First-principles data

r2SCAN+rVV10 with HSE06 band edges run on I4/mcm RbN3(112) on F-43m GaAs(100) finished: VBM of RbN3 relative to GaAs = -2.87 eV, CBM of RbN3 relative to GaAs = 1.39 eV
DFT-r2SCAN run on amorphous ZrO2 with a Nb3Bi metal gate (remark: a learned potential made the glass) finished: vacuum work function of the electrode cleaved from the insulator = 4.01 eV, ideal work of separation with unrelaxed surfaces = 0.953 J m-2
r2SCAN+rVV10 with HSE06 band edges run on PbZrO3(001) (Pbam) with an InP(100) (F-43m) overlayer finished: VBM of InP relative to PbZrO3 = 1.08 eV, CBM of InP relative to PbZrO3 = -1.07 eV
r2SCAN+rVV10 with HSE06 band edges run on Fd-3m Si(100) on Pnma YScO3(100), fit 3 finished: VBM of Si relative to YScO3 = 3.75 eV, CBM of Si relative to YScO3 = -1.43 eV
r2SCAN+rVV10 run on 2D heterostructure phosphorene/MoTe2 finished: interface binding energy = 18.9 meV/Å^2, interlayer spacing = 3.66 Å, interface dipole energy = 0.121 eV
r2SCAN+rVV10 with HSE06 band edges run on P63cm GdInO3(11-20) on I-42d CuGaS2(101) (remark: 4f levels left out) finished: VBM of GdInO3 relative to CuGaS2 = -2.16 eV, CBM of GdInO3 relative to CuGaS2 = -0.803 eV
r2SCAN+rVV10 run on 2D heterostructure MgBr2/PdSe2 finished: interface binding energy = 10.4 meV/Å^2, interlayer spacing = 3.42 Å, interface dipole energy = -0.111 eV
r2SCAN+rVV10 run on Pm-3m YAg(100) on Pnnm In4Se3(100) finished: shortest distance across the interface = 2.73 Å, interface dipole potential = -1.28 eV